r2SCAN run on Ag5Au2Ga2 (C2/m), 197Au Mössbauer spectrum finished: gold quadrupole splitting Δ = 0.75 mm/s, electric field gradient V_zz at Au = 6.36 ×10²¹ V/m², gold electric field gradient (EFG) asymmetry parameter = 0.85
r2SCAN run on rhombohedral Y4Cu2AuZn (R-3m), Mössbauer hyperfine parameters of 197Au finished: gold quadrupole splitting Δ = 0.08 mm/s, electric field gradient V_zz at Au = 0.73 ×10²¹ V/m², gold electric field gradient (EFG) asymmetry parameter = 0.00
r2SCAN run on tetragonal YIrBN (P4/nmm), Mössbauer hyperfine parameters of 193Ir finished: iridium quadrupole splitting Δ = 6.82 mm/s, electric field gradient V_zz at Ir = 44.2 ×10²¹ V/m², iridium electric field gradient (EFG) asymmetry parameter = 0.00
r2SCAN+rVV10 run on Pd3IrTe8 (C2/m), 193Ir Mössbauer spectrum finished: iridium quadrupole splitting Δ = 1.39 mm/s, electric field gradient V_zz at Ir = 8.88 ×10²¹ V/m², iridium electric field gradient (EFG) asymmetry parameter = 0.32
r2SCAN run on orthorhombic Au2AgIn (Pmmn), Mössbauer hyperfine parameters of 197Au finished: gold quadrupole splitting Δ = 0.15 mm/s, electric field gradient V_zz at Au = 1.32 ×10²¹ V/m², gold electric field gradient (EFG) asymmetry parameter = 0.54
r2SCAN run on monoclinic Sr2AuSn3 (Cm), Mössbauer hyperfine parameters of 197Au finished: gold quadrupole splitting Δ = -0.78 mm/s, electric field gradient V_zz at Au = -7.13 ×10²¹ V/m², gold electric field gradient (EFG) asymmetry parameter = 0.40
r2SCAN run on tetragonal K2Au (I4/mcm), Mössbauer hyperfine parameters of 197Au finished: gold quadrupole splitting Δ = -0.01 mm/s, electric field gradient V_zz at Au = -0.066 ×10²¹ V/m², gold electric field gradient (EFG) asymmetry parameter = 0.00
r2SCAN run on orthorhombic LaRu2IrB2 (Cmmm), Mössbauer hyperfine parameters of 193Ir finished: iridium quadrupole splitting Δ = -3.09 mm/s, electric field gradient V_zz at Ir = -20.1 ×10²¹ V/m², iridium electric field gradient (EFG) asymmetry parameter = 0.01